DFT-PBEsol run on Ta2Zr2CN3 (P4/mmm, tetragonal), at 8 GPa finished: mean density of states in a window of roughly ±0.2 eV centred on E_F = 0.342 states/eV per atom
DFT-PBEsol run on Pd4GeSi (P-6m2) finished: mean density of states in a window of roughly ±0.2 eV centred on E_F = 0.510 states/eV per atom
revTPSS run on Co3NiGeSi3 (R3), -1% biaxial strain in the (0001) plane finished: mean density of states in a window of roughly ±0.2 eV centred on E_F = 0.394 states/eV per atom
DFT-PBEsol run on KSn2 (Fd-3m, cubic), with the lattice vectors of KBi2 (remark: doubtful) finished: mean density of states in a window of roughly ±0.2 eV centred on E_F = 0.983 states/eV per atom
DFT-PBE run on LuTiTeO6 (P312) finished: mean density of states in a window of roughly ±0.2 eV centred on E_F = 0.488 states/eV per atom
revPBE run on Si4GeC3 (Cm, monoclinic), -1.5% strain applied along the [010] axis finished: mean density of states in a window of roughly ±0.2 eV centred on E_F = 0.146 states/eV per atom
PBEsol+D3(BJ)-ATM run on TiReS4 (P-6m2, hexagonal) finished: mean density of states in a window of roughly ±0.2 eV centred on E_F = 0.706 states/eV per atom, spin polarisation in the vicinity of the Fermi level = 20.49 %, maximum spin magnetic moment on a single atom = 0.251 Bohr magnetons
DFT (r2SCAN) run on Ti2MoCu3 (P3m1, trigonal), at 15 GPa finished: mean density of states in a window of roughly ±0.2 eV centred on E_F = 0.893 states/eV per atom
BLYP run on Mg2CuO3 (Immm, orthorhombic) finished: mean density of states in a window of roughly ±0.2 eV centred on E_F = 0.584 states/eV per atom, maximum spin magnetic moment on a single atom = 0.000 Bohr magnetons
DFT (LDA) run on NiB (Cmcm, orthorhombic), +0.75% strain applied along the [001] axis finished: mean density of states in a window of roughly ±0.2 eV centred on E_F = 0.273 states/eV per atom, average Fermi velocity = 4.948 10⁵ m/s, ΔE vs. the undeformed cell = 0.353 meV/atom, uniaxial tensile stress (negative in compression) = 2.131 GPa
DFT (r2SCAN) run on Co2PdPtCu4 (P4mm, tetragonal), (001) biaxial strain, ε = +1.5% finished: mean density of states in a window of roughly ±0.2 eV centred on E_F = 0.602 states/eV per atom, spin polarisation in the vicinity of the Fermi level = -49.23 %, maximum spin magnetic moment on a single atom = 2.037 Bohr magnetons
DFT-PBEsol run on Li2Eu (Fd-3m, cubic) finished: mean density of states in a window of roughly ±0.2 eV centred on E_F = 0.913 states/eV per atom, spin polarisation in the vicinity of the Fermi level = 49.68 %, maximum spin magnetic moment on a single atom = 6.741 Bohr magnetons
DFT-PBEsol run on Mg2Pb (Fm-3m, cubic) (remark: doubtful) finished: mean density of states in a window of roughly ±0.2 eV centred on E_F = 0.108 states/eV per atom
DFT-PBE run on MnTe (P63/mmc, hexagonal), (11-20) biaxial strain, ε = +2% (remark: doubtful) finished: mean density of states in a window of roughly ±0.2 eV centred on E_F = 0.271 states/eV per atom
DFT-PBE run on Sc6MgCdC2 (Fm-3m, cubic), (001) biaxial strain, ε = -1.5% finished: mean density of states in a window of roughly ±0.2 eV centred on E_F = 1.244 states/eV per atom, direction-averaged in-plane stress σ_ip (positive for tension) = -2.438 GPa
DFT-PBEsol run on Ga2AlNAs2 (P3m1, trigonal), (0001) biaxial strain, ε = -0.75% finished: mean density of states in a window of roughly ±0.2 eV centred on E_F = 0.106 states/eV per atom
DFT (r2SCAN) run on VSnSe4 (P-3m1, trigonal) finished: mean density of states in a window of roughly ±0.2 eV centred on E_F = 0.443 states/eV per atom, spin polarisation in the vicinity of the Fermi level = 71.53 %, maximum spin magnetic moment on a single atom = 1.531 Bohr magnetons
DFT-PBEsol run on VSn2 (P6222, hexagonal) finished: mean density of states in a window of roughly ±0.2 eV centred on E_F = 0.706 states/eV per atom, spin polarisation in the vicinity of the Fermi level = 29.32 %, maximum spin magnetic moment on a single atom = 0.509 Bohr magnetons
LDA (VWN) run on ordered Si0.5Ge0.5 (P63/mmc, hexagonal) finished: mean density of states in a window of roughly ±0.2 eV centred on E_F = 0.375 states/eV per atom
DFT-PBEsol run on Ti2WCN2 (P3m1, trigonal) finished: mean density of states in a window of roughly ±0.2 eV centred on E_F = 0.448 states/eV per atom
DFT-PBE run on TlHF2 (P4/mmm), on the lattice of InHF2 finished: mean density of states in a window of roughly ±0.2 eV centred on E_F = 0.073 states/eV per atom
revPBE run on Au2Cl3 (R-3c), on the lattice of Li2Cl3 finished: mean density of states in a window of roughly ±0.2 eV centred on E_F = 0.716 states/eV per atom
DFT-PBE run on HfTiBN (R3m, rhombohedral), (0001) biaxial strain, ε = +1% finished: mean density of states in a window of roughly ±0.2 eV centred on E_F = 0.226 states/eV per atom, average Fermi velocity = 4.170 10⁵ m/s, ΔE vs. the undeformed cell = 3.020 meV/atom, direction-averaged in-plane stress σ_ip (positive for tension) = 4.138 GPa
BLYP run on Ta6CN2 (P312), +1.6% biaxial strain in the (10-10) plane, other dimensions held finished: mean density of states in a window of roughly ±0.2 eV centred on E_F = 0.331 states/eV per atom, ΔE vs. the undeformed cell = 13.32 meV/atom, direction-averaged in-plane stress σ_ip (positive for tension) = 8.942 GPa